Calculated properties

Calculations on CGe2Pb2Sn [I-4m2] with MACE-MPA-0 (machine-learned potential) yield a lowest optical-branch frequency at the BZ center (negative for an imaginary mode) of 47.87 1/cm.
Calculations on SnTiZr [P4/nmm] with PET-MAD-S 1.6 (machine-learned potential) yield a lowest optical-branch frequency at the BZ center (negative for an imaginary mode) of 98.14 1/cm.